Simulation summary

Zinc substituting for copper in CuInPI (I2_12_12_1, no. 24) (1/8 substitution) was studied in DFT (PBE), where its cell parameter a equals 5.874 Å, its unit cell dimension b equals 6.130 Å, its lattice constant c equals 12.63 Å, its mean distance between the dopant and its 2 nearest neighbours equals 2.343 Å and its change in average atomic volume equals 1.121 %.